DFT results

When Nb5Si3 on c-BN(110) is calculated with r2SCAN with HSE06 band edges (remark: this method failed its lab check), the n-type SBH is 2.94 eV and the p-type SBH is 2.84 eV.
When the interface between RhBi and GaN(0001̄) is calculated with r2SCAN with HSE06 band edges (remark: this method failed its lab check), the n-type SBH is 2.05 eV and the p-type SBH is 1.11 eV.